DFT results

Calculations on a neutral tellurium-on-cadmium antisite (Te_Cd) (site 3 of 7) in ordered Cd0.875Zn0.125Se0.125Te0.875 (R3m) (48-atom cell) with PBEsol yield a calculated energy separation between the highest filled and lowest empty states of 0.103 eV.